{"compound": "first transition state in the aqueous oxidation of the Si-Si bond of Si(OH)2-Si on an edge of a ten-atom cage cut from silicon and capped with H, as on a (100) face (a cluster model of silicon) by H2O2 with F⁻", "system": "3 further explicit waters, etchant at 1 mol/L, its parts already together, multistep oxidation; at this point: Si-F forms", "method": "B3LYP-D4/C-PCM", "Si-Si bond distance (bond to the leaving group) [Å]": 2.391, "unsigned wavenumber of the imaginary mode [cm^-1]": 153, "d(Si–F) of the forming bond [Å]": 2.253, "angle θ between the incipient bond and the bond to the leaving group (LG) [degrees]": 172}
{"compound": "the second transition state in the aqueous oxidation of the Si-Si bond of Si(OH)3-Si(SiH3)2GeH3 (a cluster model of SiGe) by H2O2", "system": "3 further explicit waters, etchant at 1 mol/L, multistep oxidation; at this point: Si-O forms, Si-Si breaks, O-O breaks and H transfer", "method": "B3LYP-D4/C-PCM", "Si-Si bond distance (bond to the leaving group) [Å]": 2.479, "unsigned wavenumber of the imaginary mode [cm^-1]": 467}
{"compound": "first transition state in the aqueous cleavage of the Si-Si bond of SiF3-Si(SiH3)(GeH3)2 (a cluster model of SiGe) by water", "system": "3 further explicit waters, in pure water, associative path; at this point: Si-O forms and H transfer", "method": "B3LYP-D4/C-PCM", "Si-Si bond distance (bond to the leaving group) [Å]": 2.340, "unsigned wavenumber of the imaginary mode [cm^-1]": 208, "d(Si–O) of the forming bond [Å]": 2.263, "angle θ between the incipient bond and the bond to the leaving group (LG) [degrees]": 177}